First-principles data

crystal & space group & functional & result \\
\hline
Pt$_{2}$KSe$_{3}$ & R$\bar{3}$m & r2SCAN meta-GGA & volume 25.7 Å³ per atom \\
MnFr$_{2}$TeO$_{6}$ & P$\bar{3}$m1 & r²SCAN+U & magnetic moment 0.00 μB per atom \\
KSiBO$_{4}$ & P31c & HSE06 hybrid DFT & computed least direct gap 7.27 eV; density 2.88 g/cm³; energy above competing phases 32 meV/atom \\
IrFe$_{4}$MnHf$_{2}$ & Fd$\bar{3}$m & r2SCAN meta-GGA & formation energy -0.16 eV per atom \\
CaKAs & Pnma & r²SCAN+rVV10 & volume 29.9 Å³ per atom \\
Nb$_{2}$NaKO$_{4}$ & R$\bar{3}$m & HSE06 hybrid DFT & computed least direct gap 2.44 eV \\
Fe3Zn & Pm-3m & r2SCAN meta-GGA & volume 12.1 Å³ per atom \\
CoIBr & I4122 & r²SCAN+U+rVV10 & computed least direct gap 2.52 eV \\